Rh2CrGe (space group Fm-3m) | HSE06 | calculated VBM–CBM gap 0.00 eV
ZnS₂O₇ (space group P1̄, no. 2) | HSE06 | calculated VBM–CBM gap 7.00 eV
Ba₂CaCuMo₂F₁₄ (space group C2/c, no. 15) | HSE06 | calculated VBM–CBM gap 2.40 eV
Mg(HSeO₃)₂·4H₂O (space group C2/c, no. 15) | HSE06 | calculated VBM–CBM gap 6.52 eV
rubidium potassium lead fluoride RbK₂PbF₈ (space group P2/m, no. 10) | HSE06 | calculated VBM–CBM gap 4.30 eV
SrSc₂(SeO₃)₄ (space group P1̄, no. 2) | HSE06 | calculated VBM–CBM gap 5.63 eV
Mn2Co3Al (space group Cmmm) | r2SCAN | calculated VBM–CBM gap 0.00 eV
V-Zn-Al compound V₆ZnAl₅ (space group Immm, no. 71) | r2SCAN | calculated VBM–CBM gap 0.00 eV
thallium magnesium tin selenide Tl₂MgSnSe₄ (space group I4̄2m, no. 121) | r2SCAN+rVV10 | calculated VBM–CBM gap 0.89 eV
Hf-Ta-Nb compound HfTa₁₄Nb (space group Cmmm, no. 65) | r2SCAN | calculated VBM–CBM gap 0.00 eV
MgAmSi₂O₆ (space group C2/c, no. 15) | HSE06 | calculated VBM–CBM gap 1.97 eV
Ti-Fe-Pd compound TiFe₂Pd₈ (space group C2/m, no. 12) | HSE06 | calculated VBM–CBM gap 0.00 eV
strontium calcium arsenide Sr₂CaAs₂ (space group Ibam, no. 72) | HSE06 | calculated VBM–CBM gap 1.67 eV
V-Fe-Al compound V₆FeAl (space group Pm3̄, no. 200) | r2SCAN | calculated VBM–CBM gap 0.00 eV
cesium dysprosium lutetium sulfide Cs₂DyLuS₄ (space group P3̄m1, no. 164) | HSE06 (remark: 4f levels left out) | calculated VBM–CBM gap 3.03 eV
scandium niobium nitride ScNbN₂ (space group P6₃/mmc, no. 194) | r2SCAN | calculated VBM–CBM gap 0.06 eV
Ba₆Se₃SBr₂ (space group C2/m, no. 12) | r2SCAN+rVV10 | calculated VBM–CBM gap 0.00 eV
bismuth aluminum oxide BiAlO₃ (space group I4/mcm, no. 140) | HSE06 | calculated VBM–CBM gap 2.65 eV
C₅H₆ClN₃O (space group Pnma, no. 62) | HSE06 | calculated VBM–CBM gap 5.22 eV
magnesium vanadium oxide Mg₂V₃O₈ (space group P6₃mc, no. 186) | HSE06 | calculated VBM–CBM gap 2.48 eV
ordered Rb₀.₇₅Li₀.₂₅Si (space group Pnma, no. 62) | r2SCAN | calculated VBM–CBM gap 1.77 eV
cesium potassium cadmium chloride CsKCdCl₄ (space group P2₁/m, no. 11) | HSE06 | calculated VBM–CBM gap 5.27 eV
scheelite-type GdVO₄ | HSE06 | calculated VBM–CBM gap 4.46 eV
RbTl₂IF₂ (space group P2₁/m, no. 11) | HSE06 | calculated VBM–CBM gap 3.58 eV
calcium scandium selenide CaSc₅Se₆ (space group C2/m, no. 12) | r2SCAN | calculated VBM–CBM gap 0.00 eV
lithium phosphide LiP (space group P2₁/c, no. 14) | HSE06 | calculated VBM–CBM gap 1.49 eV
CaFe₄(PO₄)₄ (space group P1, no. 1) | HSE06 | calculated VBM–CBM gap 1.84 eV
BaCoO3 (space group C2) | HSE06 | calculated VBM–CBM gap 2.03 eV
manganese tin bromide Mn₂SnBr₆ (space group C2/m, no. 12) | HSE06 | calculated VBM–CBM gap 3.21 eV
strontium manganese rhodium arsenide SrMnRhAs₂ (space group I4̄m2, no. 119) | r2SCAN | calculated VBM–CBM gap 0.00 eV
indium selenide InSe (space group I4/mmm, no. 139) | HSE06 | calculated VBM–CBM gap 0.13 eV; vs expt.: InSe (phase not stated): band gap = 1.26 eV (direct)
cesium gold bromide CsAuBr₄ (space group C2/c, no. 15) | r2SCAN+rVV10 | calculated VBM–CBM gap 1.64 eV